1. ordered Mg0.5Zn0.5SiP2 (I-4), Au_Mg, 1 of 5 replaced: r²SCAN cell parameter a 5.526 Å, unit-cell parameter c 10.37 Å, average bond length at the dopant site (4 nearest neighbors) 2.425 Å, relative change in mean atomic volume -0.632 %
2. Al2NP (Cm), Si_P (site 1 of 2), 1 of 8 replaced: r²SCAN cell parameter a 11.48 Å, b-axis lattice constant 3.399 Å, unit-cell parameter c 6.142 Å, average bond length at the dopant site (4 nearest neighbors) 2.381 Å, relative change in mean atomic volume 0.204 %
3. Mo2SnS6 (P3m1): r2SCAN+rVV10 cell parameter a 3.313 Å, unit-cell parameter c 18.47 Å
4. ordered ZnS0.25Se0.75 (P3m1): HSE cell parameter a 3.979 Å, unit-cell parameter c 13.05 Å, theoretical density 4.924 g/cm3, average nearest-neighbour interatomic distance 2.421 Å, shortest interatomic contact 2.353 Å
5. tantalum diselenide (P-6m2), Sb_Ta (site 1 of 3), 1 of 12 replaced: r2SCAN+D3(BJ) cell parameter a 3.486 Å, unit-cell parameter c 25.66 Å, average bond length at the dopant site (6 nearest neighbors) 2.784 Å, relative change in mean atomic volume 2.315 %
6. PtCu6 (R-3m), Ag substituting for Pt, 1 in 4: r²SCAN cell parameter a 4.092 Å, unit-cell parameter c 17.64 Å, average bond length at the dopant site (8 nearest neighbors) 2.555 Å, relative change in mean atomic volume 0.474 %
7. magnesium heptaboride (Imma), Y_Mg (12-fold site), 1 of 4 replaced: r²SCAN cell parameter a 6.024 Å, b-axis lattice constant 10.85 Å, unit-cell parameter c 8.112 Å, average bond length at the dopant site (12 nearest neighbors) 2.461 Å, relative change in mean atomic volume 5.263 %
8. Ba3RhC3N3 (P6_3/m), B_C, 1 of 12 replaced: r²SCAN cell parameter a 9.278 Å, unit-cell parameter c 5.821 Å, average distance from the dopant atom to the nearest neighboring atom 1.319 Å, relative change in mean atomic volume 0.516 %